Ca5YMg6 (space group Immm) was studied in r2SCAN, where its Drude plasma energy ħΩ_p equals 4.27 eV, its square root of the mean-square Fermi velocity equals 5.31 ×10⁵ m/s, its interconnect figure of merit ρλ equals 15.3 ×10⁻¹⁶ Ω m², its lowest Drude plasma frequency equals 3.97 eV, its largest intraband plasma frequency equals 4.50 eV and its figure of merit ρλ along the optimal transport axis equals 14.2 ×10⁻¹⁶ Ω m².

CaYRh4Sn2 (space group P-6m2) was studied in r2SCAN, where its Drude plasma energy ħΩ_p equals 3.92 eV, its square root of the mean-square Fermi velocity equals 4.32 ×10⁵ m/s, its interconnect figure of merit ρλ equals 15.5 ×10⁻¹⁶ Ω m², its lowest Drude plasma frequency equals 2.08 eV, its largest intraband plasma frequency equals 4.57 eV and its figure of merit ρλ along the optimal transport axis equals 11.9 ×10⁻¹⁶ Ω m².